Cs₅RbI₆ [No. 10] by PET-MAD-S 1.6 (machine-learned potential) → incompressibility 12 GPa
Ga₂AlAs₃ [No. 119] by PBEsol → incompressibility 71 GPa